Computed values

crystal, system, functional, remark, result
M-phase (P21/c) Hf0.5Zr0.5O2 (001) film with 6 layers of metal ions and vacuum on both sides, "layer-ordered Hf/Zr, (2×1) surface cell, no adsorbates, 2 In on Hf sites with 1 O vacancy per 53 Å² cell, dopants in the middle layers", PBEsol on r2SCAN+rVV10 geometries, not checked against measurements, "energy of solution per In ion, bixbyite In2O3 taken up, monoclinic HfO2 given off 0.846 eV per In"
a free-standing (110) film of 6 cation layers cut from rutile (P42/mnm) SnO2, "2×1 cell, bare, doped with 2 In for Sn and 1 O vacancy per 43 Å² cell, dopants in the second cation layer", r2SCAN on r2SCAN+rVV10 geometries, not checked against measurements, solution energy (taking up bixbyite In2O3 and giving off rutile SnO2) 1.079 eV per In; vacuum-level offset of the doped film minus that of the undoped film (dopant-side face relative to the opposite face) -0.03 eV
"freestanding (0001)-oriented α-Al2O3 (corundum structure, R-3c) film 7 cation layers thick", "indexed on a 4.8 × 4.8 × 13.0 Å cell, 2×2 cell, bare, 1 In for Al per 78 Å² cell, dopants in the middle layers", PBEsol on r2SCAN+rVV10 geometries, not checked against measurements, solution energy (taking up bixbyite In2O3 and giving off corundum) 1.438 eV per In; magnitude of the doping-induced change in the vacuum-level step 0.19 eV